vdW-DF-cx gives trigonal ordered MoSe0.25Te1.75 in P3m1, No. 156 (remark: doubtful: it includes the strain energy of another functional's geometry) an enthalpy of formation of -0.28 eV/atom. r2SCAN gives rhombohedral ordered ZnSn0.5Ge0.5O3 in R3, No. 146 (+2.25% biaxial strain in the (0001) plane, other dimensions held) an average distance from each atom to its closest neighbor of 1.972 angstrom, a d_min(Sn–first shell) of 2.069 angstrom and a distance from Sn to its farthest first-shell neighbor of 2.118 angstrom.